First-principles data

Formula	Space group	System	Theory	Remark	Principal component of A(¹⁷O) with the smallest absolute value [MHz]	¹⁷O principal hyperfine coupling constant (middle by magnitude) [MHz]	Principal component of A(¹⁷O) with the largest absolute value [MHz]	Core-polarization contribution to the ¹⁷O isotropic hyperfine coupling constant [MHz]
α-Al2O3	R-3c	interstitial tantalum atom, charge +2, spin 1/2, about Ci symmetry, nucleus: O with 4 Al at 1.90 to 2.22 Å and 1 Ta at 2.08 Å, 2.08 Å from the atom with the most spin, mean of 2 alike	DFT-HSE06	this charge is never the stable one	4.53	5.22	-10.2	2.59
polar orthorhombic HfO2	Pca2_1	indium at the hafnium position, charge 0, spin 1/2, about C1 symmetry, nucleus: O with 3 Hf at 2.05 to 2.15 Å, 4.92 Å from the atom with the most spin	DFT-HSE06	a lower, rearranged state exists; the electron may be partly the host's own	0.70	0.85	-11.5	3.38
MgO	-	platinum at the magnesium position, charge +1, spin 1/2, about D4h symmetry, nucleus: O with 1 Pt at 2.06 Å and 5 Mg at 2.13 to 2.18 Å, 2.06 Å from the atom with the most spin, mean of 4 alike	DFT-HSE06	-	-5.84	-6.00	-14.2	1.37